Simulation summary

When the (010) Ca2Mn2P2N surface (C2/m) (film thickness 3.7 Å) is calculated with r2SCAN meta-GGA, the density of states within about 0.2 eV of the Fermi energy is 0.375 states/eV per atom.

When OsOF3 (Cmcm) is calculated with r2SCAN+D3(BJ)-ATM (remark: doubtful), the density of states within about 0.2 eV of the Fermi energy is 0.139 states/eV per atom.